Simulation summary

formula & symmetry & system & method & remark & result \\
\hline
tetragonal Zr4RhGa & I422 & (100) surface, d_slab = 9.9 Å & HSE12 & - & calculated energy band gap 0.00 eV \\
MnFeHfSi2 & I-4m2 & (100) surface, 7.4 Å film & PBEsol+DMFT & - & long-time d-shell moment in the paramagnet (maximum over sites) 2.947 μ_B; largest instantaneous d-shell moment m_inst 3.212 μ_B \\
cubic Ni7Sn & Fm-3m & manganese-on-nickel substitution (next to 12 Ni), 1-in-28 replacement & MACE-MPA-0 (machine-learned potential) & - & ΔE_sub -0.72 eV \\
rhombohedral CdZn4Se4Te & R3m & (11-20) surface, d_slab = 8.2 Å & HISS+SOC & - & ionisation energy 6.14 eV \\
trigonal NbCoP & P31m & neutral cobalt monovacancy, cell size N_atoms = 27 & MS-PBEl & - & electronic density of states near the Fermi level (within about 0.4 eV) 0.722 states/eV per atom \\
tetragonal Ti4Mo2CoNi & I4/mmm & - & hybrid DFT (HSE06) & - & calculated energy band gap 0.00 eV \\
WRu5 & P-62m & (10-10) surface, 12.2 Å film & HSE12s & doubtful: it includes the strain energy of another functional's geometry & γ_surf 3.59 J m-2 \\
rhombohedral Bi & R-3m & Ge substituting for Bi, 1 in 32 & DFT-PBEsol & doubtful & electronic density of states near the Fermi level (within about 0.4 eV) 0.318 states/eV per atom \\